Calculated properties

Compound & System & Theory & Length of the Si–As bond to the leaving group [Å] & Length of the new Si-F bond [Å] & Bond angle between the newly attached and departing groups [degrees] \\
\hline
intermediate in the aqueous cleavage of the Si-As bond of SiH2(OH)-AsH2 (a cluster model of arsenic-doped silicon) by HF2⁻ with NH4⁺ & 3 further explicit waters, etchant at 1 mol/L, its parts already together, associative path; at this point: adduct & B3LYP-D4/C-PCM & 2.513 & 1.818 & 174 \\